With r²SCAN, we obtain for BAs in F-43m (in shear on (001) along [110], other stresses relaxed) a ΔV/V0 at shear strain γ = 21% of 2.7 %, a ΔV/V0 at shear strain γ = 24.5% of 4.1 %, a ΔV/V0 at shear strain γ = 26.2% of 5.0 %, a ΔV/V0 at shear strain γ = 26.7% of 5.4 %, a ΔV/V0 at shear strain γ = 27.1% of 5.7 % and a ΔV/V0 at shear strain γ = 27.6% of 6.1 %.
Calculations on ZrC in Fm-3m (in shear on (001) along [110], other stresses relaxed) with r²SCAN yield a ΔV/V0 at shear strain γ = 1.4% of 0.0 %, a ΔV/V0 at shear strain γ = 3.5% of 0.0 %, a ΔV/V0 at shear strain γ = 7% of 0.0 %, a ΔV/V0 at shear strain γ = 10.5% of -0.1 %, a ΔV/V0 at shear strain γ = 14% of -0.1 % and a ΔV/V0 at shear strain γ = 17.5% of -0.1 %.
Calculations on HfN in Fm-3m (under [111] uniaxial tensile stress) with r²SCAN (remark: past the first instability in r2SCAN) yield a volumetric strain at a tensile strain of 50% of 36.5 %.
Calculations on NbAl3 in I4/mmm (D022 structure, in tension along [001], other stresses relaxed) with r²SCAN yield a volumetric strain at a tensile strain of 1% of 0.7 %, a volumetric strain at a tensile strain of 2.5% of 1.9 %, a volumetric strain at a tensile strain of 5% of 3.9 %, a volumetric strain at a tensile strain of 7.5% of 5.9 %, a volumetric strain at a tensile strain of 10% of 8.1 % and a volumetric strain at a tensile strain of 12.5% of 10.3 %.
With r²SCAN, we obtain for NbN in Fm-3m (uniaxial tension along [111] superimposed on a constant hydrostatic pressure of 4 GPa, other stress components relaxed, stress and strain relative to the hydrostatic state) (remark: in r2SCAN the structure is unstable, or nearly so, even before it's strained) a volumetric strain at a tensile strain of 30% of 10.0 %, a volumetric strain at a tensile strain of 32.5% of 11.3 %, a volumetric strain at a tensile strain of 35% of 13.0 %, a volumetric strain at a tensile strain of 37.5% of 14.8 %, a volumetric strain at a tensile strain of 40% of 16.5 % and a volumetric strain at a tensile strain of 42.5% of 18.3 %.
Calculations on W in Pm-3n (A15, [100](011) shear, all other σij = 0) with r²SCAN yield a ΔV/V0 at shear strain γ = 1.4% of 0.0 %, a ΔV/V0 at shear strain γ = 3.5% of 0.0 %, a ΔV/V0 at shear strain γ = 7% of 0.1 %, a ΔV/V0 at shear strain γ = 10.5% of 0.3 %, a ΔV/V0 at shear strain γ = 14% of 0.5 % and a ΔV/V0 at shear strain γ = 17.5% of 0.8 %.
With r²SCAN, we obtain for CdSe in F-43m (under [100] uniaxial tensile stress) (remark: past the first instability in r2SCAN) a volumetric strain at a tensile strain of 27.5% of 5.3 %, a volumetric strain at a tensile strain of 30% of 6.1 %, a volumetric strain at a tensile strain of 32.5% of 7.0 %, a volumetric strain at a tensile strain of 35% of 8.0 %, a volumetric strain at a tensile strain of 37.5% of 9.0 % and a volumetric strain at a tensile strain of 40% of 10.0 %.
With r²SCAN, we obtain for TiAl3 in I4/mmm (D0₂₂, shear (001)/[010], all other stress components relaxed) a ΔV/V0 at shear strain γ = 21% of 3.9 %, a ΔV/V0 at shear strain γ = 22.8% of 4.4 %, a ΔV/V0 at shear strain γ = 23.6% of 4.6 % and a ΔV/V0 at shear strain γ = 24.1% of 4.7 %.